Within r2SCAN, an O atom (bonded to 2 In and 2 Zn at 1.96 to 2.21 Å) in amorphous 5:1:6 indium-gallium-zinc oxide (defect-free, quenched sample 1) (remark: such values missed their lab check; a learned potential made the glass) is found to have a ¹⁷O QCC (C_Q) of -1.86 MHz and a η (EFG) of 0.15.

the CH2NH* fragmentation step giving CH2* + NH* on an Ru(10-15) slab was studied in r2SCAN+rVV10//rev-vdW-DF2 (remark: not checked against measurements), where its surface reaction energy ΔE, each adsorbate in its own cell equals -0.48 eV.

the gas-phase reaction ZnEt2(py) → ZnEt2 + pyridine (py: pyridine) was studied in CCSD(T)//PBE0-D3(BJ) (remark: not checked against measurements), where its bond dissociation energy at 298 K (as an enthalpy) equals 46.5 kJ mol⁻¹.

Within PBEsol ΔSCF on r2SCAN+rVV10 geometries, a surface Ti atom (bonded to 8 Si, and to N of the adsorbate; 0.1 Å below the adsorbate-free surface's top heavy atom) beside reacted NO (split into N (on Si and Ti) and O (on Si and Ti)) on clean C54-TiSi2(001) (coverage 0.64 per nm²) (remark: its lab check passed, but had no case like this; the thin slab distorts; the surface is metastable, as it has a lower form; other products may be lower) is found to have a Ti 2p3/2 core-level shift with respect to the substrate line of 0.42 eV.

An O atom (bonded to 2 In and 1 Ga; 2.64 Å from the defect) at interstitial H (charge -1; as H on metal; nearest metals Zn at 1.7 Å, In at 2.1 Å, Zn at 2.9 Å, In at 2.9 Å and Ga at 3.3 Å) in low-density a-InGaZnO4 (ρ = 4.75 g/cm³) was studied in HSE06 on r2SCAN geometries (remark: such values missed their lab check; a learned potential made the glass; usually not the lowest form at this charge), where its ¹⁷O QCC (C_Q) equals 5.41 MHz.

Within transition-state theory on HSE06-D3(BJ)//r2SCAN+rVV10, the reaction GeH3Cl(g) → GeH3* + Cl* (dissociative adsorption) at two bonded surface atoms (bare Si and bare Si) on otherwise H-covered Si(110) (1.25 nm² cell) (remark: r2SCAN+rVV10 missed its lab check on barriers) is found to have a common logarithm of the barrier-crossing frequency per free site, in s⁻¹, from the gas at 1 Torr and 600 °C of 4.4, a common logarithm of the barrier-crossing frequency per free site, in s⁻¹, from the gas at 1 Torr and 800 °C of 3.9, a common logarithm of the barrier-crossing frequency per free site, in s⁻¹, from the gas at 1 Torr and 1000 °C of 3.6, a log10 of the rate constant in s⁻¹ from the adsorbed state at 400 °C of 11.7, a log10 of the rate constant in s⁻¹ from the adsorbed state at 600 °C of 11.9 and a log10 of the rate constant in s⁻¹ from the adsorbed state at 800 °C of 11.9.

An O atom (bonded to 4 Ga; to 3 Ga without the defect; 3.80 Å from the defect) at an O vacancy (charge +2; the missing O was bonded to 3 Ga; nearest metals Ga at 1.9 Å, Ga at 2.0 Å, Ga at 2.1 Å, Ga at 2.7 Å and Ga at 2.9 Å) in amorphous form of Ga2O3 was studied in HSE06 on r2SCAN geometries (remark: such values missed their lab check; a learned potential made the glass), where its ¹⁷O QCC (C_Q) equals 3.47 MHz.

the process e⁻ + PtCl2(CO)2 → PtCl2(CO)⁻ + CO (DEA, gas phase) was studied in B2GP-PLYP-D3(BJ)//ωB97X-D3(BJ) (remark: not checked against measurements), where its thermochemical threshold at 0 K equals -1.30 eV.